Pt₂STe in No. 160 by DFT-LDA -> average volume per atom 19.3 Å^3/atom
potassium palladium(II) chloride in No. 123, substitutional strontium impurity at the potassium site (Sr(K)), sublattice concentration 1/8 by r2SCAN meta-GGA -> ΔE_sub -1.93 eV
PbSi₂Ge₃ in No. 44, substitutional arsenic impurity at the germanium site (As(Ge)) (next to 2 Pb and 2 Si), 16.7% As substitution by r2SCAN meta-GGA -> DOS within ~0.4 eV of EF 0.240 states/eV per atom
indium(III) arsenide in No. 156, neutral indium vacancy (V(In)), As-rich limit, 36-atom supercell by PET-OMat-S+D3(BJ) (machine-learned potential) -> E_f 2.70 eV